H4Mg3O (#156) | r²SCAN | formation energy: -0.88 eV per atom
CHf4N3 (#166) | r2SCAN, from the optical spectrum | plasma energy of the free electrons: 4.43 eV